Calculated properties

1. SiHF₃ (space group Cmc2₁), at p = 3 GPa: SevenNet-0+D3(BJ) (machine-learned potential) (remark: without LO-TO splitting) highest zone-center phonon frequency 2599 cm-1
2. KBaBi (space group F-43m): PET-OMat-S+D3(BJ) (machine-learned potential) volume 48 Å³/atom